Simulation summary

[DFT-r2SCAN] Ge₂BiGaTe₅ [Cm, no. 8]: density ρ = 6.114 g/cm³, ⟨dNN⟩ = 2.733 angstrom, length of lattice vector a = 13.64 angstrom, b-axis length = 6.085 angstrom, unit cell dimension c = 9.490 angstrom, ∠(a, c) of the conventional cell = 132.9 deg
[DFT-HSE06] CsNa₂Bi [R-3m, no. 166]: density ρ = 3.902 g/cm³, ⟨dNN⟩ = 3.358 angstrom, length of lattice vector a = 5.459 angstrom, unit cell dimension c = 19.19 angstrom, mean Bi-site bond distance (CN = 6) = 3.210 angstrom
[DFT-r2SCAN] CaCoPH [R-3m]: density ρ = 3.789 g/cm³, ⟨dNN⟩ = 1.981 angstrom, length of lattice vector a = 3.696 angstrom, unit cell dimension c = 29.11 angstrom, average distance from the Co site to its first coordination shell = 1.570 angstrom
[DFT-r2SCAN] Ta₄WNb [P4/mmm, no. 123]: density ρ = 15.72 g/cm³, ⟨dNN⟩ = 2.816 angstrom, length of lattice vector a = 3.268 angstrom, unit cell dimension c = 9.896 angstrom, mean Nb-site bond distance (CN = 8) = 2.836 angstrom
[DFT-PBEsol] Pb₄SeS₃ [Pm-3m, no. 221]: density ρ = 7.869 g/cm³, ⟨dNN⟩ = 2.981 angstrom, length of lattice vector a = 5.961 angstrom, average nearest-neighbor distance around Se (CN = 6) = 2.981 angstrom, average nearest-neighbor distance around S (CN = 6) = 2.981 angstrom
[DFT-r2SCAN] In₃GaAl₂Sb₆ [P3m1, no. 156]: density ρ = 5.158 g/cm³, ⟨dNN⟩ = 2.722 angstrom, length of lattice vector a = 4.481 angstrom, unit cell dimension c = 22.19 angstrom, mean Sb-site bond distance (CN = 4) = 2.755 angstrom
[r2SCAN+D3(BJ)] Bi₄SeTe₅ [C2/m, no. 12]: density ρ = 7.582 g/cm³, ⟨dNN⟩ = 3.070 angstrom, length of lattice vector a = 20.96 angstrom, b-axis length = 4.346 angstrom, unit cell dimension c = 7.522 angstrom, ∠(a, c) of the conventional cell = 96.89 deg
[DFT-r2SCAN] LaY₃Sc₄Sb₄ [I4mm, no. 107]: density ρ = 5.609 g/cm³, ⟨dNN⟩ = 3.092 angstrom, length of lattice vector a = 6.201 angstrom, unit cell dimension c = 16.52 angstrom, average nearest-neighbor distance around Y (CN = 5) = 3.193 angstrom, average nearest-neighbor distance around La (CN = 5) = 3.204 angstrom
[DFT-r2SCAN] MgZn₄Te₂Se₃ [Cm, no. 8]: density ρ = 5.017 g/cm³, ⟨dNN⟩ = 2.510 angstrom, length of lattice vector a = 21.65 angstrom, b-axis length = 4.183 angstrom, unit cell dimension c = 5.905 angstrom, ∠(a, c) of the conventional cell = 105.6 deg
[DFT-r2SCAN] Sc₂SbAs [R-3m, no. 166]: density ρ = 5.185 g/cm³, ⟨dNN⟩ = 2.804 angstrom, length of lattice vector a = 3.997 angstrom, unit cell dimension c = 19.90 angstrom, mean Sb-site bond distance (CN = 6) = 2.924 angstrom
[DFT-r2SCAN] Ta₃Sb [Pm-3m, no. 221]: density ρ = 14.96 g/cm³, ⟨dNN⟩ = 2.966 angstrom, length of lattice vector a = 4.194 angstrom, mean Ta-site bond distance (CN = 12) = 2.966 angstrom
[DFT-r2SCAN] Hf₅Pt₃ [P-4m2, no. 115]: density ρ = 16.51 g/cm³, ⟨dNN⟩ = 2.699 angstrom, length of lattice vector a = 5.306 angstrom, unit cell dimension c = 5.278 angstrom, average distance from the Hf site to its first coordination shell = 2.721 angstrom
[DFT-r2SCAN] Cu₂ZnHfS₄ [I-42m, no. 121]: density ρ = 5.255 g/cm³, ⟨dNN⟩ = 2.324 angstrom, length of lattice vector a = 5.451 angstrom, unit cell dimension c = 10.62 angstrom, mean Hf-site bond distance (CN = 4) = 2.409 angstrom
[DFT-HSE06] KCdTlCl₆ [P312, no. 149]: density ρ = 3.378 g/cm³, ⟨dNN⟩ = 2.674 angstrom, length of lattice vector a = 6.814 angstrom, unit cell dimension c = 6.951 angstrom, mean K-site bond distance (CN = 6) = 3.207 angstrom
[DFT-r2SCAN] Zn₃SnS₂Se₂ [Cmmm, no. 65]: density ρ = 5.729 g/cm³, ⟨dNN⟩ = 2.608 angstrom, length of lattice vector a = 7.679 angstrom, b-axis length = 10.57 angstrom, unit cell dimension c = 3.833 angstrom, mean Zn-site bond distance (CN = 6) = 2.655 angstrom
[DFT-r2SCAN] Li₂ZnSiS₄ [Pmn2₁, no. 31]: density ρ = 2.534 g/cm³, ⟨dNN⟩ = 2.217 angstrom, length of lattice vector a = 7.330 angstrom, b-axis length = 6.804 angstrom, unit cell dimension c = 6.190 angstrom, mean Li-site bond distance (CN = 4) = 2.415 angstrom